Calculated properties

Q: What does HSE06//r²SCAN+rVV10 give for initially bare monoclinic HfO2(-111), after replacing 1.5 O per nm² by 2 F each (1.31 nm² cell)?
A: The ΔE_vac vs. the unmodified surface (referenced to the potential deep in the slab) is 0.12 eV.